DFT results

1. RhAl3S6 [R-3], +0.8% uniaxial strain along [0001]: r2SCAN average lateral strain -0.173 %